Simulation summary

MnCo₂Ge in I4/mmm | r2SCAN+rVV10 | density of states within about 0.4 eV of the Fermi level: 0.372 states/eV per atom | spin polarisation near the Fermi level: 59.63 % | largest spin moment on one atom: 3.241 μB; vs experimental value: MnCo2Ge (L21, Fm-3m): ordered moment = 3.6 μB (for Mn)
MnSn₂ in I4/mcm, Lu dopant on a Sn site (Lu_Sn), 1 in 16 | mBEEF | density of states within about 0.4 eV of the Fermi level: 0.622 states/eV per atom | spin polarisation near the Fermi level: -33.38 % | net spin moment of the cell: 27.84 μB | largest spin moment on one atom: 3.736 μB
Mg₂Au₃Hg₄ in C2/m | r2SCAN-L | density of states within about 0.4 eV of the Fermi level: 0.273 states/eV per atom
Sr₂ZnGeN in P-1, neutral Ge monovacancy (V_Ge), 30-atom cell | HSE06 | density of states within about 0.4 eV of the Fermi level: 0.088 states/eV per atom